DFT results

According to r²SCAN-D4//ωB97X-D3(BJ), the Hf⁺ + Br⁻ ion-pair channel in gas-phase electron–HfBr collisions (remark: not checked against measurements; includes a large, rough spin-orbit shift; an atom's spin-orbit lowering may be too small) has a reaction threshold energy from thermochemistry at 0 K of 7.64 eV.
According to PBE0-D3(BJ)//ωB97X-D3(BJ), the gas-phase dissociative electron attachment e⁻ + BFBr2 → BFBr⁻ + Br (remark: not checked against measurements) has a reaction threshold energy from thermochemistry at 0 K of 2.83 eV.
According to B2GP-PLYP-D3(BJ)//ωB97X-D3(BJ), the gas-phase dissociative ionization e⁻ + TaCl4(acac) → TaCl3(acac) + Cl⁺ + 2 e⁻ (acac: acetylacetonato) (remark: not checked against measurements) has a reaction threshold energy from thermochemistry at 0 K of 16.69 eV.
According to B2GP-PLYP-D3(BJ)//ωB97X-D3(BJ), the dissociation of an isolated SiH2(AsH3) molecule into SiH(AsH3) and H⁻ upon capture of a free electron (remark: not checked against measurements) has a reaction threshold energy from thermochemistry at 0 K of 2.63 eV.
According to ωB97M-V//ωB97X-D3(BJ), the gas-phase electron-impact dissociative ionization TaO(NH2)2 + e⁻ → NH2⁺ + TaO(NH2) + 2e⁻ (remark: not checked against measurements; spin-contaminated) has a reaction threshold energy from thermochemistry at 0 K of 15.72 eV.
According to CCSD(T)//ωB97X-D3(BJ), the gas-phase dissociative ionization e⁻ + SnMe2(OMe) → SnMe2⁺ + OCH3 + 2 e⁻ (remark: not checked against measurements) has a reaction threshold energy from thermochemistry at 0 K of 10.06 eV.
At the ωB97M-V//ωB97X-D3(BJ) level, the gas-phase dissociative ionization e⁻ + SiBr(NMe2)2 → SiBr(NMe2) + NMe2⁺ + 2 e⁻ (remark: not checked against measurements; a ground state's spin is unsure; the ion is taken intact, though it has a lower isomer) shows a reaction threshold energy from thermochemistry at 0 K of 10.64 eV.
At the ωB97M-V//ωB97X-D3(BJ) level, the electron-impact fragmentation of WHCl gas into the cation WH⁺ and the atomic anion Cl⁻ (remark: not checked against measurements) shows a reaction threshold energy from thermochemistry at 0 K of 8.78 eV.
According to r²SCAN-D4//ωB97X-D3(BJ), H atom elimination from SbH2(NH2) upon gas-phase electron capture to leave the SbH(NH2)⁻ anion (remark: not checked against measurements) has a reaction threshold energy from thermochemistry at 0 K of 1.65 eV.
At the CCSD(T)//ωB97X-D3(BJ) level, F atom elimination from VO2F upon gas-phase electron capture to leave the VO2⁻ anion (remark: not checked against measurements; some of this molecule's thresholds have a large triples correction) shows a reaction threshold energy from thermochemistry at 0 K of 4.02 eV.
According to B2GP-PLYP-D3(BJ)//ωB97X-D3(BJ), dissociative ionization of gaseous AlCl(NiPr2) by electron impact to give AlCl, rearranged NiPr2⁺ and 2 outgoing electrons (remark: not checked against measurements) has a reaction threshold energy from thermochemistry at 0 K of 6.96 eV.
According to PBE0-D3(BJ)//ωB97X-D3(BJ), the SnCl(C2H4)⁺ + Cl + 2e⁻ channel in electron ionization of gaseous SnCl2(C2H4) (remark: not checked against measurements) has a reaction threshold energy from thermochemistry at 0 K of 10.49 eV.
According to ωB97M-V//ωB97X-D3(BJ), the gas-phase dissociative electron attachment e⁻ + ZnMeI → ZnMe⁻ + I (remark: not checked against measurements) has a reaction threshold energy from thermochemistry at 0 K of 2.61 eV.
According to r²SCAN-D4//ωB97X-D3(BJ), the gas-phase dissociative electron attachment e⁻ + WF2Cl3 → WF2Cl2⁻ + Cl (remark: not checked against measurements) has a reaction threshold energy from thermochemistry at 0 K of 1.27 eV.
According to PBE0-D3(BJ)//ωB97X-D3(BJ), the gas-phase dissociative electron attachment e⁻ + GaMe2F → GaMeF + CH3⁻ (remark: not checked against measurements) has a reaction threshold energy from thermochemistry at 0 K of 3.18 eV.
At the PBE0-D3(BJ)//ωB97X-D3(BJ) level, the gas-phase ion-pair formation e⁻ + Si(OMe)3(OEt) → Si(OMe)2(OEt)⁺ + OCH3⁻ + e⁻ (remark: not checked against measurements) shows a reaction threshold energy from thermochemistry at 0 K of 9.71 eV.